{"compound": "kesterite Cu2ZnGeTe4", "system": "Nb_Cu defect (site 2 of 2), 1 in every 8 substituted", "method": "hybrid DFT (HSE06)", "remark": "doubtful: it includes the strain energy of another functional's geometry", "energy of substitution [eV]": 1.79}
{"compound": "Ti3Fe8Al", "space_group": "P3m1, trigonal", "system": "Ta_Ti defect (next to 1 Al, 12 Fe and 3 Ti), 1 in every 9 substituted", "method": "DFT (r2SCAN)", "remark": "doubtful", "energy of substitution [eV]": 0.39}
{"compound": "Zn3N2", "space_group": "Ia-3", "system": "In substituting for Zn, 1 in 24", "method": "N12", "remark": "doubtful", "energy of substitution [eV]": 1.29}
{"compound": "CsLaTe2", "space_group": "R3m", "system": "S substituting for Te (site 1 of 2), 1 in 14", "method": "DFT (r2SCAN)", "energy of substitution [eV]": -0.67}
{"compound": "ScAlN2", "space_group": "C2/m, monoclinic", "system": "C_N defect (site 1 of 4), 1 in every 16 substituted", "method": "TPSS", "remark": "doubtful: it includes the strain energy of another functional's geometry", "energy of substitution [eV]": 3.83}
{"compound": "rutile germanium oxide", "system": "Be_Ge defect, 1 in every 8 substituted", "method": "mBEEF", "remark": "doubtful: it includes the strain energy of another functional's geometry", "energy of substitution [eV]": 3.15}
{"compound": "Ga3AlAs2Sb2", "space_group": "C2, monoclinic", "system": "Pb_Ga defect (site 2 of 2), 1 in every 12 substituted", "method": "DFT (r2SCAN)", "remark": "doubtful", "energy of substitution [eV]": 1.48}
{"compound": "A15 Nb3Ir", "system": "Na_Ir defect, 1 in every 8 substituted", "method": "SevenNet-0 (machine-learned potential)", "energy of substitution [eV]": 4.66}
{"compound": "Sr2TlSbO6", "space_group": "R-3", "system": "Pb substituting for Tl, 1 in 4", "method": "GAM", "energy of substitution [eV]": -0.46}
{"compound": "Ti2Pd3Ag", "space_group": "P4mm", "system": "Pt substituting for Ag, 1 in 4", "method": "DFT-LDA", "remark": "doubtful: it includes the strain energy of another functional's geometry", "energy of substitution [eV]": -1.38}
{"compound": "Ca2MgPd4Sb3", "space_group": "P-4m2, tetragonal", "system": "Sr_Ca defect, 1 in every 8 substituted", "method": "hybrid DFT (HSE06)", "remark": "doubtful: it includes the strain energy of another functional's geometry", "energy of substitution [eV]": -0.22}
{"compound": "Na2AgSbCl6", "space_group": "R3", "system": "Mg substituting for Ag, 1 in 4", "method": "BEEF-vdW", "remark": "doubtful: it includes the strain energy of another functional's geometry", "energy of substitution [eV]": -1.63}